DFT results

r2SCAN predicts that Ca6Au5As (Immm, No. 71) has an absorption cross section per particle volume (C_abs/V) for a small sphere immersed in water, 400 to 700 nm of 29 μm²/μm³ and an absorption cross section per particle volume (C_abs/V) for a small sphere immersed in water, 700 to 1350 nm of 7.7 μm²/μm³.